Simulation summary

At the DFT (PBE) level, the (100) surface of KLaHf2O6 [Imm2] (5.9 Å film) shows an average nearest-neighbor distance ⟨d_NN⟩ of 2.088 Å, a film thickness t from the outermost nuclear positions of 4.812 Å and a min. internuclear distance of 1.945 Å.
At the DFT (PBE) level, the (111) surface plane of cubic Cu₂Ni [Fm-3m, no. 225] (slab thickness = 15.9 Å) shows an average nearest-neighbor distance ⟨d_NN⟩ of 2.358 Å, a film thickness t from the outermost nuclear positions of 13.70 Å and a min. internuclear distance of 2.287 Å.
According to DFT (PBEsol), the (001) surface plane of orthorhombic-I HfO₂ [Pbca, no. 61] (slab thickness = 15.1 Å) has an average nearest-neighbor distance ⟨d_NN⟩ of 2.047 Å, a film thickness t from the outermost nuclear positions of 14.30 Å and a min. internuclear distance of 1.943 Å.
According to DFT (PBEsol), the (11-20) surface plane of rhombohedral AlAuLi₂As₂ [R3m, no. 160] (slab thickness = 4.3 Å) has an average nearest-neighbor distance ⟨d_NN⟩ of 2.503 Å, a film thickness t from the outermost nuclear positions of 3.455 Å and a min. internuclear distance of 2.442 Å.
At the DFT (PBEsol) level, the (11-20) surface of Sr2N [R-3m] (5.7 Å film) shows an average nearest-neighbor distance ⟨d_NN⟩ of 2.366 Å, a film thickness t from the outermost nuclear positions of 3.799 Å and a min. internuclear distance of 2.308 Å.
At the DFT (r2SCAN) level, the (10-10) surface plane of sederholmite (NiSe) (slab thickness = 9.5 Å) shows an average nearest-neighbor distance ⟨d_NN⟩ of 2.449 Å, a film thickness t from the outermost nuclear positions of 8.339 Å and a min. internuclear distance of 2.438 Å.
According to DFT (PBEsol), the (11-20) surface plane of hexagonal FeNi [P-6m2, no. 187] (slab thickness = 7.4 Å) has an average nearest-neighbor distance ⟨d_NN⟩ of 2.421 Å, a film thickness t from the outermost nuclear positions of 6.159 Å and a min. internuclear distance of 2.408 Å.
At the DFT (PBE) level, the (11-20) surface plane of hexagonal NbTaP₂ [P-6m2, no. 187] (slab thickness = 8.3 Å) shows an average nearest-neighbor distance ⟨d_NN⟩ of 2.494 Å, a film thickness t from the outermost nuclear positions of 6.729 Å and a min. internuclear distance of 2.462 Å.
At the DFT (PBE) level, the (11-20) surface plane of rhombohedral AuSbTe₂ [R3m, no. 160] (slab thickness = 4.1 Å) shows an average nearest-neighbor distance ⟨d_NN⟩ of 2.702 Å, a film thickness t from the outermost nuclear positions of 2.513 Å and a min. internuclear distance of 2.656 Å.
At the PBE+D3(BJ) level, a two-dimensional structure of monoclinic Nb₂SnS₆ [C2/m, no. 12] (2-layer) shows an average nearest-neighbor distance ⟨d_NN⟩ of 2.502 Å, a vertical distance between the top and bottom atoms of 9.343 Å and an average spacing between adjacent layers of 5.513 Å.
According to DFT (PBE), the (110) surface plane of tetragonal Al₂CuNi [P4/mmm, no. 123] (slab thickness = 6.2 Å) has an average nearest-neighbor distance ⟨d_NN⟩ of 2.498 Å, a film thickness t from the outermost nuclear positions of 4.308 Å and a min. internuclear distance of 2.422 Å.
According to DFT (PBEsol), the (001) surface plane of monoclinic NiCoGeSi [P2₁/m, no. 11] (slab thickness = 17.6 Å) has an average nearest-neighbor distance ⟨d_NN⟩ of 2.271 Å, a film thickness t from the outermost nuclear positions of 16.30 Å and a min. internuclear distance of 2.233 Å.
According to DFT (PBEsol), the (001) surface plane of monoclinic Ti₃Zr₂N₅ [C2/m, no. 12] (slab thickness = 9.8 Å) has an average nearest-neighbor distance ⟨d_NN⟩ of 2.052 Å, a film thickness t from the outermost nuclear positions of 8.708 Å and a min. internuclear distance of 1.966 Å.
According to DFT (PBE), the (100) surface plane of orthorhombic CoRuV₂Si₂ [Pmn2₁, no. 31] (slab thickness = 5.5 Å) has an average nearest-neighbor distance ⟨d_NN⟩ of 2.323 Å, a film thickness t from the outermost nuclear positions of 4.307 Å and a min. internuclear distance of 2.157 Å.
According to DFT (PBEsol), the (100) surface plane of tetragonal ScLaSb [I4/mmm, no. 139] (slab thickness = 6.7 Å) has an average nearest-neighbor distance ⟨d_NN⟩ of 3.072 Å, a film thickness t from the outermost nuclear positions of 4.804 Å and a min. internuclear distance of 2.980 Å.
At the DFT (PBEsol) level, the (10-10) surface plane of hexagonal MoN [P6₃/mmc, no. 194] (slab thickness = 4.9 Å) shows an average nearest-neighbor distance ⟨d_NN⟩ of 2.069 Å, a film thickness t from the outermost nuclear positions of 3.782 Å and a min. internuclear distance of 2.066 Å.
At the DFT (r2SCAN) level, the (11-20) surface plane of trigonal W₃TaTi₂ [P3m1, no. 156] (slab thickness = 9.0 Å) shows an average nearest-neighbor distance ⟨d_NN⟩ of 2.649 Å, a film thickness t from the outermost nuclear positions of 6.804 Å and a min. internuclear distance of 2.590 Å.
According to DFT (r2SCAN), the (100) surface plane of monoclinic NiRuSi₂ [P2₁, no. 4] (slab thickness = 9.1 Å) has an average nearest-neighbor distance ⟨d_NN⟩ of 2.333 Å, a film thickness t from the outermost nuclear positions of 8.058 Å and a min. internuclear distance of 2.302 Å.
At the DFT (r2SCAN) level, the (001) surface plane of monoclinic GaInS₃ [C2/m, no. 12] (slab thickness = 7.0 Å) shows an average nearest-neighbor distance ⟨d_NN⟩ of 2.304 Å and a min. internuclear distance of 2.206 Å.
At the DFT (PBE) level, the (001) surface plane of monoclinic Co₂FeSe₄ [C2/m, no. 12] (slab thickness = 5.4 Å) shows an average nearest-neighbor distance ⟨d_NN⟩ of 2.258 Å, a film thickness t from the outermost nuclear positions of 4.398 Å and a min. internuclear distance of 2.234 Å.
According to DFT (PBEsol), the (100) surface plane of monoclinic NiCoFe [C2/m, no. 12] (slab thickness = 6.0 Å) has an average nearest-neighbor distance ⟨d_NN⟩ of 2.444 Å, a film thickness t from the outermost nuclear positions of 3.998 Å and a min. internuclear distance of 2.435 Å.
At the DFT (PBE) level, the (110) surface plane of fcc Ru (slab thickness = 6.7 Å) shows an average nearest-neighbor distance ⟨d_NN⟩ of 2.570 Å, a film thickness t from the outermost nuclear positions of 5.100 Å and a min. internuclear distance of 2.550 Å.
According to rVV10, a two-dimensional structure of triclinic PtPdTe₄O₁₀ [P-1, no. 2] (1-layer) has an average nearest-neighbor distance ⟨d_NN⟩ of 1.935 Å, a vertical distance between the top and bottom atoms of 6.124 Å, a lattice parameter a of 6.562 Å and a b lattice parameter of 6.695 Å.
At the DFT (PBE) level, the (010) surface plane of orthorhombic MoIrO₅ [Amm2, no. 38] (slab thickness = 7.9 Å) shows an average nearest-neighbor distance ⟨d_NN⟩ of 1.874 Å, a film thickness t from the outermost nuclear positions of 7.522 Å and a min. internuclear distance of 1.774 Å.
At the DFT (PBEsol) level, the (100) surface plane of monoclinic SnGe [C2/m, no. 12] (slab thickness = 5.4 Å) shows an average nearest-neighbor distance ⟨d_NN⟩ of 2.769 Å, a film thickness t from the outermost nuclear positions of 2.799 Å and a min. internuclear distance of 2.628 Å.
According to DFT (PBE), the (10-11) surface plane of rh-In₂O₃ (slab thickness = 4.6 Å) has an average nearest-neighbor distance ⟨d_NN⟩ of 2.093 Å, a film thickness t from the outermost nuclear positions of 2.838 Å and a min. internuclear distance of 2.041 Å.
At the rev-vdW-DF2 level, a sheet of SnGeS3 [P21/c] (1 layer) shows an average nearest-neighbor distance ⟨d_NN⟩ of 2.314 Å, a vertical distance between the top and bottom atoms of 7.407 Å, a lattice parameter a of 6.838 Å and a b lattice parameter of 10.21 Å.
At the DFT (LDA) level, the (11-20) surface plane of trigonal Ge₃C [P3m1, no. 156] (slab thickness = 3.6 Å) shows an average nearest-neighbor distance ⟨d_NN⟩ of 1.992 Å, a film thickness t from the outermost nuclear positions of 2.929 Å and a min. internuclear distance of 1.849 Å.
According to PBE+D3(BJ), a two-dimensional structure of orthorhombic MoWS₄ [Pmmn, no. 59] (2-layer) has an average nearest-neighbor distance ⟨d_NN⟩ of 2.403 Å, a vertical distance between the top and bottom atoms of 9.220 Å and an average spacing between adjacent layers of 6.075 Å.
At the DFT (PBEsol) level, the (001) surface plane of tetragonal MnFe₂ [I4/mmm, no. 139] (slab thickness = 21.1 Å) (remark: doubtful) shows an average nearest-neighbor distance ⟨d_NN⟩ of 2.427 Å, a film thickness t from the outermost nuclear positions of 19.27 Å and a min. internuclear distance of 2.423 Å.
According to DFT (PBEsol), the (0001) surface plane of rhombohedral Zr₃N₂ [R-3c, no. 167] (slab thickness = 5.2 Å) has an average nearest-neighbor distance ⟨d_NN⟩ of 2.092 Å, a film thickness t from the outermost nuclear positions of 4.274 Å and a min. internuclear distance of 2.052 Å.
According to DFT (LDA), a two-dimensional structure of Bi₃Sb₃SeS₂Te₆ has an average nearest-neighbor distance ⟨d_NN⟩ of 2.905 Å, a vertical distance between the top and bottom atoms of 7.298 Å, a lattice parameter a of 7.218 Å, an average bond length from Se to its 3 closest atoms of 2.846 Å and an average bond length from S to its 3 closest atoms of 2.726 Å.